Calculated properties

## RbPdH₃ (#194)
DFT-LDA results
lowest optical phonon at the zone centre (negative if imaginary): 47.83 cm⁻¹